Simulation summary

We ran HSE06 ΔSCF on a Zn atom (bonded to 4 O at 1.93 to 2.02 Å; 3.1 Å from the defect's centre; 0.5 Å into the amorphous In3GaZn2O8 from the interface) at an O vacancy with added NH (charge +6; 0.6 Å into the amorphous In3GaZn2O8 from the interface) in a stack of amorphous Al2O3 on amorphous In3GaZn2O8 (remark: atoms' shifts narrowly missed their lab check; one small model of the interface; includes a wider rearrangement of the stack; an unsure alignment; atoms move off their sites; the passivant doesn't stay bonded at the defect) and found that its Zn 2p core-level shift relative to the same atom in the defect-free structure is 1.58 eV.
We ran HSE06-D3(BJ)//r²SCAN+rVV10 on the reaction InCH3(g) → InCH3* (adsorption of a growth species) on H-terminated AlN(0001) (3/4 ML H, 1.00 nm² supercell) (remark: not checked against measurements) and found that its adsorption energy E_ads (negative if bound) is -2.86 eV.
When splitting of HCOOH* into HCO* and OH* on the (0001) face of ruthenium with preadsorbed oxygen at 9.8 × 10¹⁴ cm⁻² (supercell area of 1.02 nm²) is calculated with harmonic transition-state theory on optB88-vdW//rev-vdW-DF2 (remark: the same calculation in rev-vdW-DF2 missed its lab check on clean surfaces' barriers; the barrier may be too high, as the path starts above the reactants' lowest state; the layer rearranges into a higher form than its reference, and a lower one may exist), the log10 k_fwd (s⁻¹) at 200 °C is 3.3, the log10 k_fwd (s⁻¹) at 300 °C is 4.8, the log10 k_fwd (s⁻¹) at 400 °C is 5.9 and the log10 of the reverse rate constant in s⁻¹ at 300 °C, per site at unit coverages is 10.4.
When Ir migration by the vacancy mechanism in MoSi2 (I4/mmm) (on Mo's site, paired with a vacancy of Mo, rich limits set by the pure elements or spontaneous vacancies, ignoring other compounds) is calculated with optB86b-vdW on r²SCAN geometries (remark: the same calculation in r2SCAN missed its lab check; may not be converged with the cell's size; an upper bound; diffusion in real samples may be far faster), the activation energy of diffusion with equilibrium vacancies, Mo-rich is 9.13 eV and the activation energy of diffusion with equilibrium vacancies, Si-rich is 7.75 eV.
We ran r²SCAN-D4//ωB97X-D3(BJ) on the gas-phase protolysis Co(EtCp)2 + HCOOH → Co(EtCp)(HCOO) + EtCpH (EtCpH: 1-ethylcyclopentadiene) (remark: the same calculation in ωB97M-V missed its lab check on activation energies; the saddle lies below the separated products; part of the path wasn't followed, so the barrier may be higher) and found that its ΔH‡(298 K) relative to separated reactants on the doublet surface is 58.3 kJ mol⁻¹.
We ran HISS on substitutional C on the O site in monoclinic zirconium dioxide (O site with Zr coordination number 3 and average bond distance 2.09 Å, supercell moment 2 μB for charge +2, 1 μB for charge +1, metastable atomic arrangement for charge +2) (remark: one charge is never the lowest (negative U); the host also self-traps holes; such values missed their lab check) and found that its 0 K emission peak width (FWHM) for capture of a VBM hole by the +1 charge state is 0.56 eV.
When the gas-phase protolysis In(CH3)3 + CH3CH(CH3)OH → In(CH3CH(CH3)O)(CH3)2 + CH4 is calculated with ωB97X-D3(BJ), the reaction entropy ΔSr (298 K, 1 bar) is -43.0 J/(mol K) and the ZPE contribution to the enthalpy of reaction is -0.2 kJ mol⁻¹.
We ran r²SCAN on wurtzite GaN with Mg on 16.7% of the cation sites and Ti on 16.7% of the cation sites ((0001) film at +2% biaxial strain, one quasi-random Ga32Mg8Ti8N48 cell, single domain) (remark: the same calculation in r2SCAN+rVV10 missed its lab check) and found that its substrate-clamped piezoelectric constant d33,f in the out-of-plane direction is 6.26 pm/V.
When substitutional Sn on the Zn site in cubic zinc sulphide (ground-state structure at each charge state q) is calculated with DD-r²SCAN (remark: not checked against measurements), the elastic dipole P at charge +1, Fermi level at the valence band maximum, with Pij = P δij (positive for expansion of the host) is 9.4 eV.
We ran RPBE//r²SCAN+rVV10 on the ligand transfer Cl* + Hacac → acac* + HCl, which hands acac to a top Ga atom (originally bonded to 3 N and 2 Cl) on 3/4-ML Cl-covered GaN(0001) (ML = one Cl per top Ga) (1.05 nm² supercell) (remark: r2SCAN+rVV10 missed its lab check on barriers; a higher saddle may lie on the way; includes a rearrangement after desorption; other bonds change too; the polar slab has an unscreened field) and found that its overall barrier including desorption (largest rise from any state to a later one) is 2.89 eV.
We ran r²SCAN+rVV10 on the reaction O-SiH2(NHtBu)* + H2O2 → O-SiH(NHtBu)(OH)* + H2O (oxidant's insertion; following O-H* + SiH2(NHtBu)2 → O-SiH2(NHtBu)* + tBuNH2; the grafted Si is bonded to one O of the surface) on OH-terminated α-cristobalite SiO2(101) with 4.9 OH nm⁻² as single silanols (cell area 1.63 nm²) and found that its change in zero-point energy from the adsorbed initial state to the transition state is -0.08 eV, its zero-point energy correction to the transition-state energy relative to the separated reactants is -0.02 eV, its zero-point energy correction to the adsorption energy before reaction is 0.06 eV and its ZPE correction to the reaction energy from separated reactants to separated products is 0.01 eV.
We ran r²SCAN on an O atom (neighbours Ga at 1.86 Å (which has 4 O), Zn at 2.02 Å (3 O), Zn at 2.03 Å (5 O), Zn at 2.15 Å (4 O); 2.67 Å from the defect) at an O vacancy (charge 0; the missing O was bonded to 1 Ga and 3 Zn; nearest metals Zn at 1.5 Å, Ga at 1.7 Å, Zn at 2.2 Å, Zn at 2.2 Å and Zn at 3.3 Å) in amorphous Ga-Zn oxide (Ga:Zn = 1:2) (remark: such values missed their lab check; a learned potential made the glass) and found that its ¹⁷O quadrupole coupling C_Q (eQV_zz/h) is 3.46 MHz and its asymmetry parameter η of the electric field gradient tensor is 0.60.